Computed values

Task: estimate the r²SCAN result for Sc4Rh2ZnGa (R-3m).
Answer: number of electrons in occupied 4s states per Ga atom 1.3, DOS-weighted average of E − EF over occupied Ga 4s states -6.72 eV, number of electrons in occupied 4p states per Ga atom 2.7 and DOS-weighted average of E − EF over occupied Ga 4p states -2.46 eV

Q: What does r2SCAN+rVV10 give for AgAlP2Se6 (C2)?
A: The pressure derivative of the band gap is -26.7 meV/GPa, the computed band gap volume deformation potential is 0.69 eV, the computed change in the smallest direct energy gap per unit volumetric strain is -0.86 eV and the hydrostatic bulk modulus is 25.7 GPa.

Q: What does r²SCAN give for Rh2NbGe (I4/mmm)?
A: The volume is 14.7 Å³/atom.

Task: estimate the r²SCAN result for TiPt (Cmcm).
Answer: real part of the dielectric function at 633 nm 0.66 and optical dielectric constant (imaginary part, 633 nm) 23

Task: estimate the r2SCAN+rVV10 result for C19H16AuClN2 (Cc).
Answer: volume 10.2 Å³/atom

Q: What does r²SCAN give for BaAgAu2Zn2 (P-3m1)?
A: The formation energy per atom is -0.44 eV/atom.

Q: What does r2SCAN + spin-orbit coupling give for FrRuF6 (R-3m)?
A: The MCA constant is -0.35 MJ/m³ and the magneto-crystalline anisotropy energy E_MCA is -0.34 meV per magnetic atom.

Task: estimate the r²SCAN result for Ca3Zn4In2 (C2/m).
Answer: calcium 3d density of states at the Fermi energy per eV per calcium atom 0.43, zinc 3d density of states at the Fermi energy per eV per zinc atom 0.007, indium 5s density of states at the Fermi energy per eV per indium atom 0.019 and indium 5p density of states at the Fermi energy per eV per indium atom 0.57